MoPt2 (space group Immm) was studied in TASK (remark: not checked against measurements; the lattice has imaginary phonons at 295 K in one or more functionals), where its ballistic conductance per unit area across the (111) plane equals 1.07 ×10¹⁵ S/m² and its average Sharvin conductance per unit area over all plane orientations equals 0.896 ×10¹⁵ S/m².
PdBe5 (space group F-43m) (r2SCAN structure) was studied in DFT (PBEsol), where its ballistic conductance per unit area across the (001) plane equals 0.295 ×10¹⁵ S/m², its ballistic conductance per unit area across the (110) plane equals 0.285 ×10¹⁵ S/m² and its ballistic conductance per unit area across the (111) plane equals 0.284 ×10¹⁵ S/m².
Within HSE06 hybrid DFT, Y5Pt3 (space group #193) (cell and coordinates from the r²SCAN meta-GGA) is found to have a ballistic conductance per unit area across the (0001) plane of 0.516 ×10¹⁵ S/m², a ballistic conductance per unit area across the (10-10) plane of 0.287 ×10¹⁵ S/m², a ballistic conductance per unit area across the (11-20) plane of 0.285 ×10¹⁵ S/m² and a ballistic conductance per unit area across the (10-11) plane of 0.434 ×10¹⁵ S/m².
Within DFT (PBEsol), Nb3Al2N (space group #213) (cell and coordinates from the r²SCAN meta-GGA) is found to have a ballistic conductance per unit area across the (001) plane of 0.216 ×10¹⁵ S/m², a ballistic conductance per unit area across the (110) plane of 0.214 ×10¹⁵ S/m² and a ballistic conductance per unit area across the (111) plane of 0.215 ×10¹⁵ S/m².
filled beta-Mn-type Mo3Pt2N (cell and coordinates from the r²SCAN meta-GGA) was studied in LAK, where its ballistic conductance per unit area across the (001) plane equals 0.105 ×10¹⁵ S/m², its ballistic conductance per unit area across the (110) plane equals 0.101 ×10¹⁵ S/m² and its ballistic conductance per unit area across the (111) plane equals 0.103 ×10¹⁵ S/m².
Within r2SCAN meta-GGA, Lu3Ni7B2 (space group P63/mmc) (r2SCAN structure) is found to have a ballistic conductance per unit area across the (0001) plane of 0.513 ×10¹⁵ S/m², a ballistic conductance per unit area across the (10-10) plane of 0.334 ×10¹⁵ S/m², a ballistic conductance per unit area across the (11-20) plane of 0.338 ×10¹⁵ S/m² and a ballistic conductance per unit area across the (10-11) plane of 0.368 ×10¹⁵ S/m².
Within HSE06 hybrid DFT, L12 NbRu3 (space group Pm-3m) (r2SCAN structure) is found to have a ballistic conductance per unit area across the (001) plane of 1.52 ×10¹⁵ S/m², a ballistic conductance per unit area across the (110) plane of 1.50 ×10¹⁵ S/m² and a ballistic conductance per unit area across the (111) plane of 1.53 ×10¹⁵ S/m².
Within r2SCAN with spin–orbit coupling, Sr2Cu2O5 (space group #55) (r2SCAN cell and atomic positions, with b > a > c) (remark: it has a gap, or nearly one, in some functional, so may be no metal) is found to have a ballistic conductance per unit area across the (001) plane of 0.196 ×10¹⁵ S/m², a ballistic conductance per unit area across the (100) plane of 0.0995 ×10¹⁵ S/m², a ballistic conductance per unit area across the (010) plane of 0.0711 ×10¹⁵ S/m², a ballistic conductance per unit area across the (110) plane of 0.0981 ×10¹⁵ S/m², a ballistic conductance per unit area across the (101) plane of 0.177 ×10¹⁵ S/m² and a ballistic conductance per unit area across the (011) plane of 0.187 ×10¹⁵ S/m².
Within r2SCAN with spin–orbit coupling, NbIrSi (space group #62) (geometry optimized at the r²SCAN level, axis convention b < a < c) is found to have a ballistic conductance per unit area across the (001) plane of 0.120 ×10¹⁵ S/m², a ballistic conductance per unit area across the (100) plane of 0.150 ×10¹⁵ S/m², a ballistic conductance per unit area across the (010) plane of 0.167 ×10¹⁵ S/m², a ballistic conductance per unit area across the (110) plane of 0.162 ×10¹⁵ S/m², a ballistic conductance per unit area across the (101) plane of 0.139 ×10¹⁵ S/m² and a ballistic conductance per unit area across the (011) plane of 0.161 ×10¹⁵ S/m².
Pt3Ga (space group #127) (cell and coordinates from the r²SCAN meta-GGA) was studied in r2SCAN meta-GGA, where its ballistic conductance per unit area across the (001) plane equals 0.395 ×10¹⁵ S/m², its ballistic conductance per unit area across the (100) plane equals 0.521 ×10¹⁵ S/m², its ballistic conductance per unit area across the (110) plane equals 0.520 ×10¹⁵ S/m², its ballistic conductance per unit area across the (101) plane equals 0.505 ×10¹⁵ S/m² and its ballistic conductance per unit area across the (111) plane equals 0.505 ×10¹⁵ S/m².
Within LAK, CaPt2Ge2 (space group #129) (remark: not checked against measurements; the lattice has imaginary phonons at 295 K in one or more functionals) is found to have a ballistic conductance per unit area across the (001) plane of 0.169 ×10¹⁵ S/m², a ballistic conductance per unit area across the (100) plane of 0.664 ×10¹⁵ S/m², a ballistic conductance per unit area across the (110) plane of 0.665 ×10¹⁵ S/m², a ballistic conductance per unit area across the (101) plane of 0.617 ×10¹⁵ S/m², a ballistic conductance per unit area across the (111) plane of 0.639 ×10¹⁵ S/m² and an average Sharvin conductance per unit area over all plane orientations of 0.537 ×10¹⁵ S/m².
Hf2Al (space group I4/mcm) (r2SCAN structure) was studied in HSE06 hybrid DFT, where its ballistic conductance per unit area across the (001) plane equals 0.702 ×10¹⁵ S/m², its ballistic conductance per unit area across the (100) plane equals 0.398 ×10¹⁵ S/m², its ballistic conductance per unit area across the (110) plane equals 0.394 ×10¹⁵ S/m², its ballistic conductance per unit area across the (101) plane equals 0.635 ×10¹⁵ S/m² and its ballistic conductance per unit area across the (111) plane equals 0.584 ×10¹⁵ S/m².
Within r2SCAN with spin–orbit coupling, Cu2As (space group #129) (cell and coordinates from the r²SCAN meta-GGA) is found to have a ballistic conductance per unit area across the (001) plane of 0.609 ×10¹⁵ S/m², a ballistic conductance per unit area across the (100) plane of 0.767 ×10¹⁵ S/m², a ballistic conductance per unit area across the (110) plane of 0.762 ×10¹⁵ S/m², a ballistic conductance per unit area across the (101) plane of 0.717 ×10¹⁵ S/m² and a ballistic conductance per unit area across the (111) plane of 0.740 ×10¹⁵ S/m².
Within r2SCAN meta-GGA, SrHg2In2 (space group I4/mmm) (r2SCAN structure) is found to have a ballistic conductance per unit area across the (001) plane of 0.410 ×10¹⁵ S/m², a ballistic conductance per unit area across the (100) plane of 0.541 ×10¹⁵ S/m², a ballistic conductance per unit area across the (110) plane of 0.527 ×10¹⁵ S/m², a ballistic conductance per unit area across the (101) plane of 0.545 ×10¹⁵ S/m² and a ballistic conductance per unit area across the (111) plane of 0.528 ×10¹⁵ S/m².
Within DFT (PBEsol), CsCl-type LuZn (cell and coordinates from the r²SCAN meta-GGA) is found to have a ballistic conductance per unit area across the (001) plane of 0.678 ×10¹⁵ S/m², a ballistic conductance per unit area across the (110) plane of 0.736 ×10¹⁵ S/m² and a ballistic conductance per unit area across the (111) plane of 0.724 ×10¹⁵ S/m².
Hf2Pd (space group #139) (cell and coordinates from the r²SCAN meta-GGA) was studied in r2SCAN meta-GGA, where its ballistic conductance per unit area across the (001) plane equals 0.585 ×10¹⁵ S/m², its ballistic conductance per unit area across the (100) plane equals 0.628 ×10¹⁵ S/m², its ballistic conductance per unit area across the (110) plane equals 0.610 ×10¹⁵ S/m², its ballistic conductance per unit area across the (101) plane equals 0.625 ×10¹⁵ S/m² and its ballistic conductance per unit area across the (111) plane equals 0.614 ×10¹⁵ S/m².
CaCo2Si2 (space group #139) was studied in LAK (remark: not checked against measurements), where its ballistic conductance per unit area across the (001) plane equals 0.543 ×10¹⁵ S/m², its ballistic conductance per unit area across the (100) plane equals 0.422 ×10¹⁵ S/m², its ballistic conductance per unit area across the (110) plane equals 0.410 ×10¹⁵ S/m², its ballistic conductance per unit area across the (101) plane equals 0.446 ×10¹⁵ S/m², its ballistic conductance per unit area across the (111) plane equals 0.419 ×10¹⁵ S/m² and its average Sharvin conductance per unit area over all plane orientations equals 0.459 ×10¹⁵ S/m².
C49 HfSi2 was studied in r2SCAN meta-GGA (remark: not checked against measurements), where its ballistic conductance per unit area across the (111) plane equals 0.376 ×10¹⁵ S/m² and its average Sharvin conductance per unit area over all plane orientations equals 0.337 ×10¹⁵ S/m².
IrGa2 (space group #63) (at the r2SCAN equilibrium geometry, lattice constants ordered a < c < b) was studied in HSE06 hybrid DFT, where its ballistic conductance per unit area across the (111) plane equals 0.537 ×10¹⁵ S/m².
Within DFT (PBEsol), half-Heusler MgNiSb (space group #216) (cell and coordinates from the r²SCAN meta-GGA) is found to have a ballistic conductance per unit area across the (001) plane of 0.719 ×10¹⁵ S/m², a ballistic conductance per unit area across the (110) plane of 0.703 ×10¹⁵ S/m² and a ballistic conductance per unit area across the (111) plane of 0.741 ×10¹⁵ S/m².
Within r2SCAN meta-GGA, ScPtGe (space group Pnma) (r2SCAN structure, axes b < a < c) is found to have a ballistic conductance per unit area across the (001) plane of 0.298 ×10¹⁵ S/m², a ballistic conductance per unit area across the (100) plane of 0.388 ×10¹⁵ S/m², a ballistic conductance per unit area across the (010) plane of 0.564 ×10¹⁵ S/m², a ballistic conductance per unit area across the (110) plane of 0.508 ×10¹⁵ S/m², a ballistic conductance per unit area across the (101) plane of 0.359 ×10¹⁵ S/m² and a ballistic conductance per unit area across the (011) plane of 0.520 ×10¹⁵ S/m².
YCo2Si2 (space group #139) (cell and coordinates from the r²SCAN meta-GGA) was studied in DFT (PBEsol), where its ballistic conductance per unit area across the (001) plane equals 0.610 ×10¹⁵ S/m², its ballistic conductance per unit area across the (100) plane equals 0.486 ×10¹⁵ S/m², its ballistic conductance per unit area across the (110) plane equals 0.483 ×10¹⁵ S/m², its ballistic conductance per unit area across the (101) plane equals 0.515 ×10¹⁵ S/m² and its ballistic conductance per unit area across the (111) plane equals 0.505 ×10¹⁵ S/m².
Within LAK, MnP-type ZrTe (crystal structure from r²SCAN, cell edges b, c, a in order of increasing length) is found to have a ballistic conductance per unit area across the (111) plane of 0.189 ×10¹⁵ S/m².
MgAu2Ga (space group #194) was studied in DFT (PBEsol) (remark: not checked against measurements), where its ballistic conductance per unit area across the (0001) plane equals 0.365 ×10¹⁵ S/m², its ballistic conductance per unit area across the (10-10) plane equals 0.625 ×10¹⁵ S/m², its ballistic conductance per unit area across the (11-20) plane equals 0.598 ×10¹⁵ S/m², its ballistic conductance per unit area across the (10-11) plane equals 0.598 ×10¹⁵ S/m² and its average Sharvin conductance per unit area over all plane orientations equals 0.545 ×10¹⁵ S/m².
Ni3Sn2 (space group Pnma) (r2SCAN structure, axes b < a < c) was studied in HSE06 hybrid DFT, where its ballistic conductance per unit area across the (001) plane equals 0.431 ×10¹⁵ S/m², its ballistic conductance per unit area across the (100) plane equals 0.673 ×10¹⁵ S/m², its ballistic conductance per unit area across the (010) plane equals 0.505 ×10¹⁵ S/m², its ballistic conductance per unit area across the (110) plane equals 0.542 ×10¹⁵ S/m², its ballistic conductance per unit area across the (101) plane equals 0.583 ×10¹⁵ S/m² and its ballistic conductance per unit area across the (011) plane equals 0.478 ×10¹⁵ S/m².
TaNi2TeSe (space group #62) (geometry optimized at the r²SCAN level, axis convention b < a < c) was studied in HSE06 hybrid DFT (remark: without dispersion, so weakly bound layers or chains may lie too far apart), where its ballistic conductance per unit area across the (111) plane equals 0.423 ×10¹⁵ S/m².
Sc3GaC (space group #221) (cell and coordinates from the r²SCAN meta-GGA) was studied in LAK (remark: its Fermi surface is small, so slight doping could change this greatly), where its ballistic conductance per unit area across the (001) plane equals 0.0405 ×10¹⁵ S/m², its ballistic conductance per unit area across the (110) plane equals 0.0368 ×10¹⁵ S/m² and its ballistic conductance per unit area across the (111) plane equals 0.0375 ×10¹⁵ S/m².
CaNiGe2 (space group #63) (r2SCAN cell and atomic positions, with b > a > c) was studied in DFT (PBEsol), where its ballistic conductance per unit area across the (111) plane equals 0.622 ×10¹⁵ S/m².
LiPdAl2 (space group Fm-3m) (r2SCAN structure) was studied in r2SCAN meta-GGA, where its ballistic conductance per unit area across the (001) plane equals 0.669 ×10¹⁵ S/m², its ballistic conductance per unit area across the (110) plane equals 0.681 ×10¹⁵ S/m² and its ballistic conductance per unit area across the (111) plane equals 0.725 ×10¹⁵ S/m².
InMo6S8 Chevrel phase (cell and coordinates from the r²SCAN meta-GGA) was studied in HSE06 hybrid DFT, where its ballistic conductance per unit area across the (0001) plane equals 0.214 ×10¹⁵ S/m², its ballistic conductance per unit area across the (10-10) plane equals 0.140 ×10¹⁵ S/m², its ballistic conductance per unit area across the (11-20) plane equals 0.138 ×10¹⁵ S/m² and its ballistic conductance per unit area across the (10-11) plane equals 0.173 ×10¹⁵ S/m².
Within HSE06 hybrid DFT, K4P3 (space group Cmcm) (r2SCAN structure, axes a < b < c) (remark: without dispersion, so weakly bound layers or chains may lie too far apart) is found to have a ballistic conductance per unit area across the (111) plane of 0.161 ×10¹⁵ S/m².
SrZn11 (space group #141) (cell and coordinates from the r²SCAN meta-GGA) was studied in DFT (PBEsol), where its ballistic conductance per unit area across the (001) plane equals 0.278 ×10¹⁵ S/m², its ballistic conductance per unit area across the (100) plane equals 0.323 ×10¹⁵ S/m², its ballistic conductance per unit area across the (110) plane equals 0.317 ×10¹⁵ S/m², its ballistic conductance per unit area across the (101) plane equals 0.305 ×10¹⁵ S/m² and its ballistic conductance per unit area across the (111) plane equals 0.315 ×10¹⁵ S/m².